Simulation summary

Q: What does HSE06 on r2SCAN geometries give for an O atom (bonded to 1 In, 2 Ga and 1 Zn; 3.21 Å from the defect) at an O vacancy (charge 0; the missing O was bonded to 1 In and 2 Zn; nearest metals Zn at 1.4 Å, In at 1.7 Å, Zn at 1.8 Å, In at 3.2 Å and Zn at 3.5 Å) in amorphous InGaZnO4 generated with a cooling rate of 270 K/ps (remark: such values missed their lab check; a learned potential made the glass; the structure isn't a minimum in HSE06)?
A: The ¹⁷O C_Q is 2.64 MHz.

Q: What does LAK on r2SCAN geometries give for an O atom (bonded to 1 In, 1 Ga and 1 Zn; 3.42 Å from the defect) at interstitial H (charge +1; as a hydroxyl; nearest metals Zn at 2.3 Å, Zn at 2.6 Å, Zn at 2.7 Å, In at 2.8 Å and In at 2.8 Å) in a-InGaZnO (In:Ga:Zn = 4:2:3) (remark: such values missed their lab check; a learned potential made the glass)?
A: The ¹⁷O C_Q is 4.75 MHz.

Task: estimate the LAK on r2SCAN geometries result for an O atom (bonded to 2 In and 2 Zn; 3.19 Å from the defect) at interstitial H (charge -1; as a hydroxyl; nearest metals In at 2.4 Å, Zn at 2.5 Å, Zn at 2.6 Å, Zn at 2.8 Å and Zn at 2.9 Å) in amorphous indium-zinc oxide (1:3 In:Zn) (remark: such values missed their lab check; a learned potential made the glass; it may ionize in a larger cell; metals trap two of the electrons, and in HSE06 such forms are almost never as stable as charge +1; includes a lasting rearrangement of the glass).
Answer: ¹⁷O C_Q 1.73 MHz

Q: What does r²SCAN give for an O atom (bonded to 1 In and 2 Ga at 1.85 to 2.14 Å) (the lower in coupling of 2 such) in amorphous In-Ga-Zn oxide (In:Ga:Zn = 1:3:2) (defect-free, quenched sample 7) (remark: such values missed their lab check; a learned potential made the glass)?
A: The ¹⁷O C_Q is 3.56 MHz and the electric-field-gradient (EFG) asymmetry η is 0.54.

Q: What does r²SCAN give for an O atom (bonded to 1 In and 2 Ga; 3.48 Å from the defect) at an O vacancy (charge 0; the missing O was bonded to 1 In and 2 Ga; nearest metals Ga at 1.7 Å, Ga at 1.7 Å, In at 2.5 Å, In at 2.9 Å and Ga at 3.2 Å) in amorphous indium-gallium oxide (1:1 In:Ga) (remark: such values missed their lab check; a learned potential made the glass)?
A: The ¹⁷O C_Q is 3.92 MHz and the electric-field-gradient (EFG) asymmetry η is 0.34.

Q: What does r²SCAN give for an O atom (bonded to 4 In; 2.49 Å from the defect) at an O vacancy (charge +2; the missing O was bonded to 3 In; nearest metals In at 2.1 Å, In at 2.3 Å, In at 2.5 Å, In at 2.9 Å and In at 3.4 Å) in amorphous In-Ga-Zn oxide (In:Ga:Zn = 10:1:1) (remark: such values missed their lab check; a learned potential made the glass; the sign means little, as η is near 1)?
A: The ¹⁷O C_Q is -1.33 MHz and the electric-field-gradient (EFG) asymmetry η is 0.92.

Task: estimate the r²SCAN result for an O atom (bonded to 1 In, 1 Ga and 2 Zn; 2.66 Å from the defect) at an O vacancy holding two H (charge 0; as two H on metals; the missing O was bonded to 1 Ga and 3 Zn; nearest metals Ga at 1.9 Å, Zn at 2.0 Å, Zn at 2.0 Å, Zn at 2.3 Å and Ga at 3.4 Å) in amorphous In-Ga-Zn oxide (In:Ga:Zn = 1:3:6) (remark: such values missed their lab check; a learned potential made the glass).
Answer: ¹⁷O C_Q 3.62 MHz and electric-field-gradient (EFG) asymmetry η 0.46

Task: estimate the LAK on r2SCAN geometries result for an O atom (bonded to 4 In; 2.60 Å from the defect) at interstitial H (charge -1; as H on metal; nearest metals In at 1.9 Å, In at 2.0 Å, In at 2.8 Å, In at 2.8 Å and In at 3.3 Å) in amorphous form of In2O3 (remark: such values missed their lab check; a learned potential made the glass; usually not the lowest form at this charge).
Answer: ¹⁷O C_Q -2.02 MHz

Task: estimate the LAK on r2SCAN geometries result for an O atom (bonded to 3 In and 1 Ga; 2.78 Å from the defect) at an O vacancy holding one H (charge +1; as H on metal; the missing O was bonded to 3 In and 1 Zn; nearest metals In at 1.9 Å, In at 2.2 Å, In at 2.3 Å, Ga at 3.5 Å and Zn at 3.5 Å) in a-InGaZnO (In:Ga:Zn = 2:1:1) (remark: such values missed their lab check; a learned potential made the glass; includes a lasting rearrangement of the glass).
Answer: ¹⁷O C_Q 2.47 MHz

Task: estimate the LAK on r2SCAN geometries result for an O atom (bonded to 2 In and 1 Zn; 2.90 Å from the defect) at an O vacancy (charge 0; the missing O was bonded to 3 In and 1 Zn; nearest metals In at 1.7 Å, Zn at 1.8 Å, In at 2.2 Å, In at 3.0 Å and In at 3.3 Å) in amorphous indium-zinc oxide (2:1 In:Zn) (remark: such values missed their lab check; a learned potential made the glass; it may ionize in a larger cell).
Answer: ¹⁷O C_Q 4.69 MHz

Q: What does r²SCAN give for an O atom (bonded to 3 Ga; 2.56 Å from the defect) at interstitial H (charge +1; as a hydroxyl; nearest metals In at 2.7 Å, Ga at 2.9 Å, In at 2.9 Å, Ga at 3.2 Å and Ga at 3.3 Å) in amorphous In-Ga-Zn oxide (In:Ga:Zn = 1:2:1) (remark: such values missed their lab check; a learned potential made the glass; includes a lasting rearrangement of the glass)?
A: The ¹⁷O C_Q is 5.39 MHz and the electric-field-gradient (EFG) asymmetry η is 0.07.

Q: What does r2SCAN with semicore states give for an O atom (bonded to 1 In, 1 Ga and 2 Zn at 1.89 to 2.15 Å) in a-InGaZnO (In:Ga:Zn = 1:1:2) (defect-free, quenched sample 5) (remark: such values missed their lab check; a learned potential made the glass)?
A: The ¹⁷O C_Q is -3.03 MHz.

Task: estimate the LAK on r2SCAN geometries result for an O atom (bonded to 2 In and 2 Ga; 3.78 Å from the defect) at an O vacancy (charge 0; the missing O was bonded to 1 In and 2 Ga; nearest metals Ga at 1.3 Å, Ga at 1.6 Å, In at 2.2 Å, In at 3.4 Å and Ga at 3.4 Å) in amorphous In-Ga-Zn oxide (In:Ga:Zn = 1:4:1) (remark: such values missed their lab check; a learned potential made the glass).
Answer: ¹⁷O C_Q 2.08 MHz

Task: estimate the HSE06 on r2SCAN geometries result for an O atom (bonded to 3 In and 1 Ga; 3.02 Å from the defect) at an O vacancy (charge 0; the missing O was bonded to 1 In, 1 Ga and 1 Zn; nearest metals Ga at 1.6 Å, Zn at 1.6 Å, In at 2.0 Å, In at 3.5 Å and Ga at 3.6 Å) in a-InGaZnO (In:Ga:Zn = 2:1:2) (remark: such values missed their lab check; a learned potential made the glass).
Answer: ¹⁷O C_Q 2.36 MHz

Task: estimate the r²SCAN result for an O atom (bonded to 3 Ga; 2.61 Å from the defect) at an O vacancy holding one H (charge -1; as H on metal; the missing O was bonded to 3 Ga; nearest metals Ga at 1.5 Å, Ga at 1.7 Å, Ga at 2.2 Å, Ga at 2.9 Å and Ga at 3.4 Å) in amorphous form of Ga2O3 (remark: such values missed their lab check; a learned potential made the glass; metals trap two of the electrons, and in HSE06 such forms are almost never as stable as charge +1; includes a lasting rearrangement of the glass).
Answer: ¹⁷O C_Q 5.40 MHz and electric-field-gradient (EFG) asymmetry η 0.20

Task: estimate the LAK on r2SCAN geometries result for an O atom (bonded to 3 Zn; 3.07 Å from the defect) at interstitial H (charge -1; as a hydroxyl; nearest metals Zn at 2.5 Å, Zn at 2.5 Å, Zn at 2.7 Å, In at 2.9 Å and Zn at 3.1 Å) in amorphous indium-zinc oxide (1:2 In:Zn) (remark: such values missed their lab check; a learned potential made the glass; it may ionize in a larger cell; metals trap two of the electrons, and in HSE06 such forms are almost never as stable as charge +1; includes a lasting rearrangement of the glass).
Answer: ¹⁷O C_Q 3.90 MHz

Task: estimate the LAK on r2SCAN geometries result for an O atom (bonded to 1 In and 3 Zn at 1.96 to 2.24 Å) in a-InGaZnO (In:Ga:Zn = 1:1:4) (defect-free, quenched sample 3) (remark: such values missed their lab check; a learned potential made the glass).
Answer: ¹⁷O C_Q -2.02 MHz